Simulation summary

Ag2Ba [P6/mmm], r2SCAN lattice parameters and atomic positions | HSE06 + Boltzmann transport with a constant mean free path (remark: not checked against measurements) | orbital magnetoresistance with the field perpendicular to the current (three-axis average, field × mean free path = 100 T nm) 1.2 % | orbital magnetoresistance with the field perpendicular to the current (three-axis average, field × mean free path = 1000 T nm) 43 % | longitudinal orbital MR (three-axis average, field × mean free path = 100 T nm) 0.76 % | longitudinal orbital MR (three-axis average, field × mean free path = 1000 T nm) 13 %
Cu5Zr [F-43m], r2SCAN lattice parameters and atomic positions | r2SCAN + Boltzmann transport with a constant mean free path (remark: not checked against measurements) | orbital magnetoresistance with the field perpendicular to the current (three-axis average, field × mean free path = 100 T nm) 0.76 % | orbital magnetoresistance with the field perpendicular to the current (three-axis average, field × mean free path = 1000 T nm) 28 % | longitudinal orbital MR (three-axis average, field × mean free path = 100 T nm) 0.38 % | longitudinal orbital MR (three-axis average, field × mean free path = 1000 T nm) 8.6 %
PdTa2Se6 [C2/m], crystal structure from r²SCAN, cell edges b, c, a in order of increasing length | LAK + Boltzmann transport with a constant mean free path (remark: not checked against measurements; without dispersion, so weakly bound layers or chains may lie too far apart) | orbital magnetoresistance with the field perpendicular to the current (three-axis average, field × mean free path = 100 T nm) 3.9 % | orbital magnetoresistance with the field perpendicular to the current (three-axis average, field × mean free path = 1000 T nm) 100 % | longitudinal orbital MR (three-axis average, field × mean free path = 100 T nm) 3.8 % | longitudinal orbital MR (three-axis average, field × mean free path = 1000 T nm) 51 %
Rh3YSi2 [P6/mmm], r2SCAN lattice parameters and atomic positions | HSE06 + Boltzmann transport with a constant mean free path (remark: not checked against measurements) | orbital magnetoresistance with the field perpendicular to the current (three-axis average, field × mean free path = 100 T nm) 2.0 % | orbital magnetoresistance with the field perpendicular to the current (three-axis average, field × mean free path = 1000 T nm) 33 % | longitudinal orbital MR (three-axis average, field × mean free path = 100 T nm) 0.69 % | longitudinal orbital MR (three-axis average, field × mean free path = 1000 T nm) 12 %
IrYGe2 [Immm], r2SCAN-relaxed structure, a < b < c | HSE06 + Boltzmann transport with a constant mean free path (remark: not checked against measurements) | orbital magnetoresistance with the field perpendicular to the current (three-axis average, field × mean free path = 100 T nm) 2.1 % | orbital magnetoresistance with the field perpendicular to the current (three-axis average, field × mean free path = 1000 T nm) 47 % | longitudinal orbital MR (three-axis average, field × mean free path = 100 T nm) 0.89 % | longitudinal orbital MR (three-axis average, field × mean free path = 1000 T nm) 17 %
LaAg2In [Fm-3m], r2SCAN structure | LAK + Boltzmann transport with a constant mean free path (remark: not checked against measurements; the lattice has imaginary phonons at 295 K in one or more functionals) | orbital magnetoresistance with the field perpendicular to the current (three-axis average, field × mean free path = 100 T nm) 2.0 % | orbital magnetoresistance with the field perpendicular to the current (three-axis average, field × mean free path = 1000 T nm) 70 % | longitudinal orbital MR (three-axis average, field × mean free path = 100 T nm) 0.89 % | longitudinal orbital MR (three-axis average, field × mean free path = 1000 T nm) 16 %
Cr3Si-type V3As, r2SCAN lattice parameters and atomic positions | LAK + Boltzmann transport with a constant mean free path (remark: not checked against measurements) | orbital magnetoresistance with the field perpendicular to the current (three-axis average, field × mean free path = 100 T nm) 5.0 % | orbital magnetoresistance with the field perpendicular to the current (three-axis average, field × mean free path = 1000 T nm) 100 % | longitudinal orbital MR (three-axis average, field × mean free path = 100 T nm) 1.5 % | longitudinal orbital MR (three-axis average, field × mean free path = 1000 T nm) 18 %
Zr5Sb3Se [P63/mcm], r2SCAN lattice parameters and atomic positions | r2SCAN + Boltzmann transport with a constant mean free path (remark: not checked against measurements) | orbital magnetoresistance with the field perpendicular to the current (three-axis average, field × mean free path = 100 T nm) 4.9 % | orbital magnetoresistance with the field perpendicular to the current (three-axis average, field × mean free path = 1000 T nm) 90 % | longitudinal orbital MR (three-axis average, field × mean free path = 100 T nm) 2.6 % | longitudinal orbital MR (three-axis average, field × mean free path = 1000 T nm) 33 %
C11b PdZr2, r2SCAN lattice parameters and atomic positions | PBEsol + Boltzmann transport with a constant mean free path (remark: not checked against measurements) | orbital magnetoresistance with the field perpendicular to the current (three-axis average, field × mean free path = 100 T nm) 0.71 % | orbital magnetoresistance with the field perpendicular to the current (three-axis average, field × mean free path = 1000 T nm) 25 % | longitudinal orbital MR (three-axis average, field × mean free path = 100 T nm) 0.36 % | longitudinal orbital MR (three-axis average, field × mean free path = 1000 T nm) 13 %
Heusler InCu2Sc, r2SCAN lattice parameters and atomic positions | HSE06 + Boltzmann transport with a constant mean free path (remark: not checked against measurements) | orbital magnetoresistance with the field perpendicular to the current (three-axis average, field × mean free path = 100 T nm) 1.3 % | orbital magnetoresistance with the field perpendicular to the current (three-axis average, field × mean free path = 1000 T nm) 48 % | longitudinal orbital MR (three-axis average, field × mean free path = 100 T nm) 0.80 % | longitudinal orbital MR (three-axis average, field × mean free path = 1000 T nm) 13 %
Zr3Pd4 [R-3], r2SCAN structure | r2SCAN + Boltzmann transport with a constant mean free path (remark: not checked against measurements) | orbital magnetoresistance with the field perpendicular to the current (three-axis average, field × mean free path = 100 T nm) 3.0 % | orbital magnetoresistance with the field perpendicular to the current (three-axis average, field × mean free path = 1000 T nm) 65 % | longitudinal orbital MR (three-axis average, field × mean free path = 100 T nm) 1.7 % | longitudinal orbital MR (three-axis average, field × mean free path = 1000 T nm) 32 %
AlB2-type VB2 [P6/mmm], r2SCAN structure | HSE06 + Boltzmann transport with a constant mean free path (remark: not checked against measurements) | orbital magnetoresistance with the field perpendicular to the current (three-axis average, field × mean free path = 100 T nm) 0.38 % | orbital magnetoresistance with the field perpendicular to the current (three-axis average, field × mean free path = 1000 T nm) 18 % | longitudinal orbital MR (three-axis average, field × mean free path = 100 T nm) 0.16 % | longitudinal orbital MR (three-axis average, field × mean free path = 1000 T nm) 7.9 %
Ir3ScSi7 [R-3c], r2SCAN lattice parameters and atomic positions | HSE06 + Boltzmann transport with a constant mean free path (remark: not checked against measurements; its Fermi surface is small, so slight doping could change this greatly) | orbital magnetoresistance with the field perpendicular to the current (three-axis average, field × mean free path = 100 T nm) 5.6 % | orbital magnetoresistance with the field perpendicular to the current (three-axis average, field × mean free path = 1000 T nm) 360 % | longitudinal orbital MR (three-axis average, field × mean free path = 100 T nm) 0.64 % | longitudinal orbital MR (three-axis average, field × mean free path = 1000 T nm) 10 %
cubic perovskite NbBaO3 [Pm-3m], r2SCAN lattice parameters and atomic positions | r2SCAN + Boltzmann transport with a constant mean free path (remark: not checked against measurements) | orbital magnetoresistance with the field perpendicular to the current (three-axis average, field × mean free path = 100 T nm) 0.41 % | orbital magnetoresistance with the field perpendicular to the current (three-axis average, field × mean free path = 1000 T nm) 13 % | longitudinal orbital MR (three-axis average, field × mean free path = 100 T nm) 0.17 % | longitudinal orbital MR (three-axis average, field × mean free path = 1000 T nm) 2.2 %
LiCaSn [P-6m2], r2SCAN structure | r2SCAN + Boltzmann transport with a constant mean free path (remark: not checked against measurements) | orbital magnetoresistance with the field perpendicular to the current (three-axis average, field × mean free path = 100 T nm) 1.2 % | orbital magnetoresistance with the field perpendicular to the current (three-axis average, field × mean free path = 1000 T nm) 32 % | longitudinal orbital MR (three-axis average, field × mean free path = 100 T nm) 0.17 % | longitudinal orbital MR (three-axis average, field × mean free path = 1000 T nm) 1.7 %
Ga2NiLu [Cmcm], after r2SCAN structural relaxation, unit cell with a < c < b | r2SCAN + spin-orbit coupling + Boltzmann transport with a constant mean free path (remark: not checked against measurements) | orbital magnetoresistance with the field perpendicular to the current (three-axis average, field × mean free path = 100 T nm) 1.4 % | orbital magnetoresistance with the field perpendicular to the current (three-axis average, field × mean free path = 1000 T nm) 29 % | longitudinal orbital MR (three-axis average, field × mean free path = 100 T nm) 0.32 % | longitudinal orbital MR (three-axis average, field × mean free path = 1000 T nm) 8.2 %
CaBe2Ge2-type Pd2SrSb2, r2SCAN lattice parameters and atomic positions | LAK + Boltzmann transport with a constant mean free path (remark: not checked against measurements) | orbital magnetoresistance with the field perpendicular to the current (three-axis average, field × mean free path = 100 T nm) 3.4 % | orbital magnetoresistance with the field perpendicular to the current (three-axis average, field × mean free path = 1000 T nm) 62 % | longitudinal orbital MR (three-axis average, field × mean free path = 100 T nm) 1.5 % | longitudinal orbital MR (three-axis average, field × mean free path = 1000 T nm) 17 %
AlZr3N [Cmcm], after r2SCAN structural relaxation, unit cell with a < c < b | LAK + Boltzmann transport with a constant mean free path (remark: not checked against measurements) | orbital magnetoresistance with the field perpendicular to the current (three-axis average, field × mean free path = 100 T nm) 1.9 % | orbital magnetoresistance with the field perpendicular to the current (three-axis average, field × mean free path = 1000 T nm) 57 % | longitudinal orbital MR (three-axis average, field × mean free path = 100 T nm) 0.70 % | longitudinal orbital MR (three-axis average, field × mean free path = 1000 T nm) 15 %
A15 Nb3Ga [Pm-3n], r2SCAN structure | r2SCAN + Boltzmann transport with a constant mean free path (remark: not checked against measurements; the lattice has imaginary phonons at 295 K in one or more functionals) | orbital magnetoresistance with the field perpendicular to the current (three-axis average, field × mean free path = 100 T nm) 3.3 % | orbital magnetoresistance with the field perpendicular to the current (three-axis average, field × mean free path = 1000 T nm) 70 % | longitudinal orbital MR (three-axis average, field × mean free path = 100 T nm) 1.1 % | longitudinal orbital MR (three-axis average, field × mean free path = 1000 T nm) 11 %
Ru2Sc [P63/mmc], r2SCAN lattice parameters and atomic positions | r2SCAN + spin-orbit coupling + Boltzmann transport with a constant mean free path (remark: not checked against measurements) | orbital magnetoresistance with the field perpendicular to the current (three-axis average, field × mean free path = 100 T nm) 1.5 % | orbital magnetoresistance with the field perpendicular to the current (three-axis average, field × mean free path = 1000 T nm) 49 % | longitudinal orbital MR (three-axis average, field × mean free path = 100 T nm) 0.61 % | longitudinal orbital MR (three-axis average, field × mean free path = 1000 T nm) 15 %
IrAl3 [P63/mmc], r2SCAN lattice parameters and atomic positions | r2SCAN + Boltzmann transport with a constant mean free path (remark: not checked against measurements) | orbital magnetoresistance with the field perpendicular to the current (three-axis average, field × mean free path = 100 T nm) 0.40 % | orbital magnetoresistance with the field perpendicular to the current (three-axis average, field × mean free path = 1000 T nm) 24 % | longitudinal orbital MR (three-axis average, field × mean free path = 100 T nm) 0.082 % | longitudinal orbital MR (three-axis average, field × mean free path = 1000 T nm) 3.1 %
GaNi2Mg3 [Fd-3m], r2SCAN lattice parameters and atomic positions | PBEsol + Boltzmann transport with a constant mean free path (remark: not checked against measurements) | orbital magnetoresistance with the field perpendicular to the current (three-axis average, field × mean free path = 100 T nm) 7.0 % | orbital magnetoresistance with the field perpendicular to the current (three-axis average, field × mean free path = 1000 T nm) 99 % | longitudinal orbital MR (three-axis average, field × mean free path = 100 T nm) 4.1 % | longitudinal orbital MR (three-axis average, field × mean free path = 1000 T nm) 40 %
BaRh3Pb6 [Cmcm], r2SCAN structure, axes c < a < b | LAK + Boltzmann transport with a constant mean free path (remark: not checked against measurements) | orbital magnetoresistance with the field perpendicular to the current (three-axis average, field × mean free path = 100 T nm) 4.7 % | orbital magnetoresistance with the field perpendicular to the current (three-axis average, field × mean free path = 1000 T nm) 110 % | longitudinal orbital MR (three-axis average, field × mean free path = 100 T nm) 2.3 % | longitudinal orbital MR (three-axis average, field × mean free path = 1000 T nm) 25 %
Sn2Ru [I4/mcm], r2SCAN lattice parameters and atomic positions | HSE06 + Boltzmann transport with a constant mean free path (remark: not checked against measurements) | orbital magnetoresistance with the field perpendicular to the current (three-axis average, field × mean free path = 100 T nm) 2.1 % | orbital magnetoresistance with the field perpendicular to the current (three-axis average, field × mean free path = 1000 T nm) 44 % | longitudinal orbital MR (three-axis average, field × mean free path = 100 T nm) 1.9 % | longitudinal orbital MR (three-axis average, field × mean free path = 1000 T nm) 27 %